First-principles data

PBE+D3 gives an ilmenite-type SnZnO3(0001) slab (R-3) (slab thickness = 9.5 Å) a surface energy σ of 0.88 J/m².
rev-vdW-DF2 gives the (100) surface of indium aluminum antimonide In2AlSb3 (I-4m2) (slab thickness = 9.1 Å) (remark: doubtful: it includes the strain energy of another functional's geometry) a surface energy σ of 0.52 J/m².
PBE+D3(BJ) predicts that the (11-20) surface of AuSbTe2 (R3m) (8.3 Å film) (remark: doubtful: it includes the strain energy of another functional's geometry) has a surface energy σ of 0.71 J/m².
RPBE gives an intermetallic CoAg(11-20) slab (P-6m2) (slab thickness = 4.1 Å) (remark: doubtful: it includes the strain energy of another functional's geometry) a surface energy σ of 1.13 J/m².
DFT-r2SCAN predicts that a wurtzite ZnS(10-10) slab (P63mc) (slab thickness = 13.3 Å) (remark: doubtful: it includes the strain energy of another functional's geometry) has a surface energy σ of 0.49 J/m².
DFT-PBEsol gives the (001) surface of orthorhombic NaTaO3 (Pnma) (10.9 Å film) a surface energy σ of 1.14 J/m².
MACE-MPA-0 (machine-learned potential) predicts that the (101) surface of strontium nickel arsenide SrNi2As2 (I4/mmm) (slab thickness = 11.6 Å) has a surface energy σ of 0.66 J/m².
DFT-PBEsol gives a hexagonal La2O3(0001) slab (slab thickness = 18.1 Å) a surface energy σ of 0.77 J/m².
SevenNet-l3i5 (machine-learned potential) predicts that the (100) surface of strontium scandium vanadium oxide Sr2ScVO6 (I4/m) (slab thickness = 8.3 Å) has a surface energy σ of 0.84 J/m².
DFT-r2SCAN predicts that a B20 RuSi(001) slab (slab thickness = 7.1 Å) (remark: doubtful: it includes the strain energy of another functional's geometry) has a surface energy σ of 2.32 J/m².
DFT-PBE gives the (11-20) surface of RhCo (R-3m) (5.2 Å film) (remark: doubtful: it includes the strain energy of another functional's geometry) a surface energy σ of 2.45 J/m².
PW91 gives the (11-20) surface of GeC (R-3m) (9.8 Å film) (remark: doubtful: it includes the strain energy of another functional's geometry) a surface energy σ of 1.31 J/m².